Simulation summary

Calculations on Rh<sub>Al</sub> in cubic aluminum antimonide with DD-RSH-CAM yield a nearest-neighbour Rh–Sb distance, charge state +1 of 2.58 angstrom, a Rh off-site displacement, q = +1 of 0.01 angstrom, a nearest-neighbour Rh–Sb distance, charge state 0 of 2.54 angstrom, a Rh off-site displacement, q = 0 of 0.29 angstrom, a nearest-neighbour Rh–Sb distance, charge state -1 of 2.62 angstrom and a Rh off-site displacement, q = -1 of 0.07 angstrom.